DFT results

Compound, System, Method, Remark, Energy of the equally strained parent crystal relative to the unstrained bulk monoclinic (P21/c) phase [meV per cation]
"substrate-free Hf0.5Zr0.5O2 film 8 cation layers thick, cut parallel to the (112) plane of the tetragonal P42/nmc crystal", "(hkl) in the 3.6 × 3.6 × 5.2 Å cell setting, Hf/Zr ordered in alternate planes, in-plane εxx = εyy = -3%, no adsorbates", HSE06 on r2SCAN+rVV10 geometries, not checked against measurements, 183.1
a free-standing (110) film of 6 cation layers cut from tetragonal (P42/nmc) HfO2, "indexed on a 3.6 × 3.6 × 5.2 Å cell, at +1.5% biaxial strain, bare, held to its symmetry", HSE06 on r2SCAN+rVV10 geometries, not checked against measurements, 171.7
"substrate-free ZrO2 film 6 cation layers thick, cut parallel to the (001) plane of the tetragonal P42/nmc crystal", "3.6 × 3.6 × 5.2 Å cell setting, +1.5% equibiaxial strain, adsorbate-free", r2SCAN+rVV10, not checked against measurements, 88.1